Simulation summary

Task: estimate the LAK on r2SCAN geometries result for a Ga atom (bonded to 5 O; to 4 O without the defect; 2.29 Å from the defect) (the lower in coupling of 2 such) at interstitial H (charge -1; as a hydroxyl; nearest metals Ga at 2.3 Å, Ga at 2.3 Å, Zn at 3.0 Å, Ga at 3.0 Å and Ga at 3.1 Å) in amorphous Ga-Zn oxide (Ga:Zn = 5:1) (remark: such values missed their lab check; a learned potential made the glass; the structure isn't a minimum in HSE06; metals trap two of the electrons).
Answer: ⁷¹Ga C_Q -25.8 MHz

Task: estimate the HSE06 on r2SCAN geometries result for a Ga atom (bonded to 5 O; 3.48 Å from the defect) at an O vacancy (charge +2; the missing O was bonded to 3 Ga; nearest metals Ga at 1.9 Å, Ga at 2.1 Å, Ga at 2.4 Å, Ga at 3.5 Å and Ga at 3.5 Å) in am-Ga2O3 (remark: such values missed their lab check; a learned potential made the glass).
Answer: ⁷¹Ga C_Q 16.2 MHz

Q: What does LAK on r2SCAN geometries give for a Ga atom (bonded to 4 O at 1.83 to 1.87 Å) (the highest in coupling of 3 such) in amorphous Ga-Zn oxide (Ga:Zn = 2:1) (defect-free, quenched sample 4) (remark: such values missed their lab check; a learned potential made the glass)?
A: The ⁷¹Ga C_Q is 14.7 MHz.